Simulation summary

PBEsol gives iron-site manganese (Mn_Fe) (14-fold site) in tetragonal TiTa2Fe3 (P4/mmm, tetragonal) (1 out of 12) a mean density of states in a window of roughly ±0.4 eV centred on EF of 0.774 states/eV per atom, a spin polarization ratio near the Fermi energy of 49.02 %, a M_tot per cell of 5.885 μ_B and a maximum site-projected spin moment of 1.037 μ_B.
HSE06 predicts that magnesium-site calcium (Ca_Mg) in spinel Mg2VO4 (1 out of 8) has a mean density of states in a window of roughly ±0.4 eV centred on EF of 0.000 states/eV per atom, a M_tot per cell of 4 μ_B and a maximum site-projected spin moment of 0.808 μ_B.
r²SCAN gives a neutral missing palladium atom (V_Pd) (site 1 of 5) in tetragonal Mn3Pd12Sb (P4/mmm, tetragonal) (32-atom supercell) a mean density of states in a window of roughly ±0.4 eV centred on EF of 0.652 states/eV per atom, a spin polarization ratio near the Fermi energy of -11.47 %, a M_tot per cell of 29.21 μ_B and a maximum site-projected spin moment of 4.332 μ_B.
PBEsol predicts that trigonal CoCu2Al3 (P3m1, trigonal) has a mean density of states in a window of roughly ±0.4 eV centred on EF of 0.484 states/eV per atom, a spin polarization ratio near the Fermi energy of -12.96 % and a maximum site-projected spin moment of 0.600 μ_B.
HSE06 predicts that germanium-site tin (Sn_Ge) in rhombohedral Y8GaGe3Te4 (R-3m, rhombohedral) (1 out of 6) has a mean density of states in a window of roughly ±0.4 eV centred on EF of 0.313 states/eV per atom.
SOGGA11 predicts that Ti2CrIr (Fm-3m) has a mean density of states in a window of roughly ±0.4 eV centred on EF of 0.971 states/eV per atom and a maximum site-projected spin moment of 0.000 μ_B.
rVV10 gives hafnium-site chromium (Cr_Hf) in AlB2-type hafnium diboride (P6/mmm, hexagonal) (25% Cr doping) a mean density of states in a window of roughly ±0.4 eV centred on EF of 0.330 states/eV per atom.
BEEF-vdW predicts that tetragonal nickel aluminate (I4_1/amd, tetragonal) has a mean density of states in a window of roughly ±0.4 eV centred on EF of 0.439 states/eV per atom, a spin polarization ratio near the Fermi energy of -99.99 % and a maximum site-projected spin moment of 1.570 μ_B.
r²SCAN predicts that scandium-site aluminum (Al_Sc) in trigonal YSc2N3 (P-3m1, trigonal) (1 out of 8) has a mean density of states in a window of roughly ±0.4 eV centred on EF of 0.012 states/eV per atom.
PBEsol predicts that hexagonal Ti2Nb2GaC3 (P6_3/mmc, hexagonal) has a mean density of states in a window of roughly ±0.4 eV centred on EF of 0.449 states/eV per atom, a G_Hill of 144.2 GPa, an E_VRH of 350.5 GPa, an elastic stiffness coefficient c11 of 418.9 GPa, an elastic stiffness coefficient c12 of 103.4 GPa and an elastic stiffness coefficient c13 of 121.5 GPa.
HSE06 gives a neutral C-on-N antisite (site 2 of 3) in Hf2Mo4CN5 (C2) (36-atom cell) a mean density of states in a window of roughly ±0.4 eV centred on EF of 0.273 states/eV per atom.
HSE06 gives Zr substituting for Nb in CaNb2Ru3 (P4/mmm) (1 in 8) a mean density of states in a window of roughly ±0.4 eV centred on EF of 0.217 states/eV per atom.
PBEsol predicts that a neutral hydrogen interstitial defect (H_i) in cubic PtZn3 (Pm-3m, cubic) (32-atom supercell) has a mean density of states in a window of roughly ±0.4 eV centred on EF of 0.259 states/eV per atom.
BEEF-vdW gives V substituting for Zr in ZrTaC2 (R-3m) (1 in 8) a mean density of states in a window of roughly ±0.4 eV centred on EF of 0.315 states/eV per atom.
GAM predicts that a neutral cobalt antisite on the nickel site (Co_Ni) (site 3 of 3) in tetragonal RuCo2Ni3Al6 (I4mm, tetragonal) (24-atom supercell) has a mean density of states in a window of roughly ±0.4 eV centred on EF of 0.466 states/eV per atom, a spin polarization ratio near the Fermi energy of 0.73 %, a M_tot per cell of 3.473 μ_B and a maximum site-projected spin moment of 0.766 μ_B.
PBEsol predicts that a neutral Ru vacancy (next to 6 Sn and 3 U) in URuSn (P31m) (27-atom cell) has a mean density of states in a window of roughly ±0.4 eV centred on EF of 1.925 states/eV per atom, a spin polarization ratio near the Fermi energy of 59.61 %, a M_tot per cell of 13.07 μ_B and a maximum site-projected spin moment of 1.542 μ_B.
PBEsol predicts that monoclinic Co2Pt2Ni3 (C2/m, monoclinic) has a mean density of states in a window of roughly ±0.4 eV centred on EF of 1.202 states/eV per atom, a spin polarization ratio near the Fermi energy of -55.10 % and a maximum site-projected spin moment of 1.819 μ_B.
PBEsol predicts that Nb substituting for Ti in Ti2RhPtGa2 (P-6m2) (25% Nb) has a mean density of states in a window of roughly ±0.4 eV centred on EF of 0.553 states/eV per atom.
HSE12s predicts that hafnium-site tantalum (Ta_Hf) in hexagonal Hf3V2Ge3 (P6_3/mcm, hexagonal) (1 out of 12) has a mean density of states in a window of roughly ±0.4 eV centred on EF of 0.388 states/eV per atom.
LDA predicts that trigonal CaMgCu2P2 (P-3m1, trigonal) has a mean density of states in a window of roughly ±0.4 eV centred on EF of 0.113 states/eV per atom.
r2SCAN+rVV10 gives tellurium-site bismuth (Bi_Te) (site 5 of 6) in trigonal HfMo3Se2Te6 (P3m1, trigonal) (1 out of 24) a mean density of states in a window of roughly ±0.4 eV centred on EF of 0.296 states/eV per atom.
r2SCAN-L gives tetragonal Pd3Te (I-4, tetragonal) a mean density of states in a window of roughly ±0.4 eV centred on EF of 0.441 states/eV per atom.
LDA predicts that MgScAu2Si2 (Amm2) has a mean density of states in a window of roughly ±0.4 eV centred on EF of 0.314 states/eV per atom.
rVV10 gives zirconium-site scandium (Sc_Zr) (site 3 of 3) in trigonal Zr3SSe3Te2 (P3m1, trigonal) (1 out of 12) a mean density of states in a window of roughly ±0.4 eV centred on EF of 0.226 states/eV per atom.
LDA (VWN) predicts that copper-site iron (Fe_Cu) in tetragonal NbIr2Cu (I4/mmm, tetragonal) (20% Fe doping) has a mean density of states in a window of roughly ±0.4 eV centred on EF of 0.713 states/eV per atom, a spin polarization ratio near the Fermi energy of -7.27 %, a M_tot per cell of 2.428 μ_B and a maximum site-projected spin moment of 2.175 μ_B.
rVV10 predicts that monoclinic ordered Sn0.4Si0.6 (Cm, monoclinic) has a mean density of states in a window of roughly ±0.4 eV centred on EF of 0.096 states/eV per atom.
rev-vdW-DF2 predicts that In substituting for Sn (site 2 of 4) in TaSn4S6Se4 (P3m1) (1 in 12) has a mean density of states in a window of roughly ±0.4 eV centred on EF of 0.396 states/eV per atom.
LDA gives platinum-site iron (Fe_Pt) (site 3 of 3) in tetragonal NbV4Pt5 (P4/mmm, tetragonal) (10% Fe doping) a mean density of states in a window of roughly ±0.4 eV centred on EF of 0.897 states/eV per atom.
r²SCAN gives a neutral tin antisite on the silicon site (Sn_Si) (site 1 of 3) in monoclinic Sn3Si3CGe5 (Cm, monoclinic) (36-atom supercell) a mean density of states in a window of roughly ±0.4 eV centred on EF of 0.039 states/eV per atom.
optB88-vdW gives a neutral Ba interstitial in BaMg8Al4 (I4/mmm) (52-atom cell) a mean density of states in a window of roughly ±0.4 eV centred on EF of 0.396 states/eV per atom.
r2SCAN+SOC predicts that cubic triniobium tin has a mean density of states in a window of roughly ±0.4 eV centred on EF of 1.109 states/eV per atom.
LDA gives monoclinic CSi7 (C2/m, monoclinic) a mean density of states in a window of roughly ±0.4 eV centred on EF of 0.418 states/eV per atom.